First-principles data

PtTe [R$\bar{3}$m] / r2SCAN+D4 / net spin moment 0.00 μB per atom
CsAlF4 [P-62m] / hybrid DFT (HSE06) / computed E$_g$^dir 9.38 eV
Ti$_3$SnH (111) [Pm$\bar{3}$m] / r2SCAN+rVV10 / γ$_{surf}$ 1.62 J m-2
Nd4Ti3O12 [R-3] / hybrid DFT (HSE06) (remark: 4f levels left out) / computed VBM–CBM gap 4.57 eV
Mo$_3$Re$_2$Os$_2$C$_4$ [R3m] / DFT (r2SCAN) / mean atomic volume 11.3 Å3/atom
1 µm of AlAs, doped to 1e15 cm⁻³ / VASP (PBE) (remark: an upper limit) / log10 of the tunneling current at the breakdown voltage -20 A/cm²
LiSb$_3$O$_8$ [Cmmm] / r2SCAN+rVV10 / ρ$_{calc}$ 6.22 g/cm^3 / E$_{hull}$ (compound itself excluded from the hull) 19 meV/atom / E$_{coh}$ 4.44 eV atom⁻¹
YOsSi [P$\bar{6}$2m] / DFT (r2SCAN) / net spin moment 0.00 μB per atom
Li$_2$Er$_8$H$_8$S$_9$ (0001) [R$\bar{3}$m] / G0W0@r2SCAN, with the vacuum from r2SCAN (remark: 4f levels left out) / G₀W₀ ionisation potential (IP) 3.92 eV / electron affinity from one-shot GW 0.87 eV
LiAlGe (001) [P4/nmm] / DFT (r2SCAN) / work function φ 2.93 eV
TiPtIn (100) [F$\bar{4}$3m] / r2SCAN+rVV10 / work function φ 4.09 eV
double perovskite lead scandium antimonate / DFT (r2SCAN) / mean atomic volume 13.3 Å3/atom
KNdTe$_2$ [R$\bar{3}$m] / r2SCAN+rVV10 / ρ$_{calc}$ 4.92 g/cm^3 / E$_{hull}$ (compound itself excluded from the hull) -135 meV/atom
HgCd$_2$F$_6$ [Immm] / r2SCAN+rVV10 / electron DOS mass 0.39 m₀ / effective electron mass m$_n$* in the direction of lowest mass 0.39 m₀ / largest principal value of the conduction-band effective mass tensor 0.40 m₀ / energy separation to the next conduction band at the CBM 4.29 eV / valence-band DOS effective mass 8.75 m₀ / smallest principal effective mass of holes 2.68 m₀
8 um 2H-SiC with 2E15/cm3 doping / Quantum ESPRESSO (PBE) (remark: an upper limit) / log10 of the tunneling current at the breakdown voltage -20 A/cm²
WTc$_6$Pt [Fm$\bar{3}$m] / r2SCAN+rVV10 / mean atomic volume 14.4 Å3/atom
ZnTe grown in a hydrogen ambient (10^0 bar, 1000 °C, anion share 0.75) with Li at a doping level of 10^18.3 cm⁻³ and given a post-growth anneal at 450 °C / our DFT code (r2SCAN) / base-10 logarithm of the equilibrium solubility in cm⁻³ 20.65 / μ − μ$_{sat}$ -0.812 eV
Pr$_2$ThAl$_4$ [Immm] / DFT (r2SCAN) / ρ$_{calc}$ 5.59 g/cm^3 / E$_{hull}$ (compound itself excluded from the hull) 19 meV/atom / DOS at E$_F$ 0.59 per eV per atom
Pb2ZnF6 [Cmce], element: F, temperature: 800, vacancies: 0 / PET-MAD corrected by r2SCAN, by classical dynamics / F diffusion activation energy E$_a$ (pristine crystal, MD with a DFT-corrected MLIP) 2.10 eV
ZrZn2Al [P4/mmm] / DFT (r2SCAN) / shear modulus 77 GPa / modulus of elasticity 188 GPa
Hf$_2$Ti$_5$Al$_{13}$ [Pmmm], compare: mixture / DFT (PBEsol) / volume calculated with the PBEsol functional 16.11 Å3/atom / formation energy calculated with the PBEsol functional -0.422 eV atom⁻¹
BaAuIn (101) [Pnma] / DFT (r2SCAN) / work function φ 2.08 eV
AcGaSi [I41md], (101) surface / DFT (r2SCAN) / γ$_{surf}$ 1.06 J m-2
NiPdO4 [Fdd2] / r2SCAN+rVV10 / net spin moment 0.00 μB per atom